Simulation summary

crystal & symmetry & system & method & remark & result \\
\hline
monoclinic HfO2 & P21/c & F on O's site next to Sr on Hf's site, charge 0, spin 1/2, on the O site with 3 Hf at a mean 2.08 Å, about C1 symmetry, nucleus: Hf with 7 O at 2.04 to 2.23 Å, 3.08 Å from the atom with the most spin & HSE & this charge is never the stable one & Voronoi spin population of the atom -0.004 electrons; integrated d spin density inside the atomic PAW sphere -0.003 electrons \\
3C-SiC & F-43m & Be on Si's site, 3C polytype, charge 0, spin 1, about C2v symmetry, nucleus: Si with 4 C at 1.87 to 1.90 Å, 1.87 Å from the atom with the most spin, mean of 2 alike & PBEsol on HSE06 geometries & - & Voronoi spin population of the atom 0.012 electrons \\
diamond cubic Si & - & complex of interstitial F and substitutional S (F$_\text{i}$–S$_\text{Si}$), charge 0, spin 1/2, about Cs symmetry, nucleus: Si with 4 Si at 2.36 to 2.37 Å, 5.88 Å from the atom with the most spin, mean of 3 alike & DD-PBE0 on HSE06 geometries & probably depends on the cell's size; sensitive to the k-mesh & Voronoi spin population of the atom 0.006 electrons \\